Calculations on the C$_{O}$–Y$_{Hf}$ pair in baddeleyite-type HfO$_{2}$ (charge +2, spin 1/2, on the O site with 3 Hf at a mean 2.08 Å, about C1 symmetry, nucleus: O with 1 C at 1.41 Å and 3 Hf at 2.22 to 2.52 Å, 1.41 Å from the atom with the most spin) with HSE06 yield a principal component of A(¹⁷O) with the smallest absolute value of 3.44 MHz, a ¹⁷O principal hyperfine coupling constant (middle by magnitude) of 6.24 MHz, a principal component of A(¹⁷O) with the largest absolute value of -38.0 MHz and a core correction A$_{1c}$ to the ¹⁷O Fermi-contact hyperfine coupling of 10.3 MHz.
Calculations on the C$_{O}$–Ge$_{Al}$ pair in α-Al$_{2}$O$_{3}$ (R$\bar{3}$c) (charge +1, spin 1, about C1 symmetry, nucleus: O with 4 Al at 1.86 to 2.00 Å, 2.68 Å from the atom with the most spin) with HSE06 yield a principal component of A(¹⁷O) with the smallest absolute value of -8.26 MHz, a ¹⁷O principal hyperfine coupling constant (middle by magnitude) of -8.29 MHz, a principal component of A(¹⁷O) with the largest absolute value of -19.6 MHz and a core correction A$_{1c}$ to the ¹⁷O Fermi-contact hyperfine coupling of 2.71 MHz.
With HSE06, we obtain for the Hf$_{Y}$–Zr$_{Y}$ pair in cubic O$_{3}$Y$_{2}$ (charge +1, spin 1/2, on the Y site with 6 O at a mean 2.28 Å and the Y site with 6 O at a mean 2.28 Å, about C1 symmetry, nucleus: O with 4 Y at 2.23 to 2.30 Å, 4.45 Å from the atom with the most spin) a principal component of A(¹⁷O) with the smallest absolute value of -7.63 MHz, a ¹⁷O principal hyperfine coupling constant (middle by magnitude) of -7.85 MHz, a principal component of A(¹⁷O) with the largest absolute value of -17.1 MHz and a core correction A$_{1c}$ to the ¹⁷O Fermi-contact hyperfine coupling of 2.01 MHz.